At the r2SCAN level, the Nb_Zr-F_i complex in monoclinic ZrO2 (charge 0, atom: O with 1 Nb at 1.92 Å and 2 Zr at 2.16 to 2.24 Å, 1.9 Å from the defect) shows a Bader charge of O (ground state) of -1.23 e and a change in the Bader charge of O (from the perfect crystal) of 0.07 e. At the r2SCAN level, the F_O-La_Hf complex in baddeleyite-type HfO2 (charge 0, on the O site with 3 Hf at 2.04 to 2.14 Å, atom: O with 2 Hf at 1.98 to 2.09 Å and 1 La at 2.24 Å, 2.2 Å from the defect) shows a Bader charge of O (ground state) of -1.29 e and a change in the Bader charge of O (from the perfect crystal) of 0.00 e.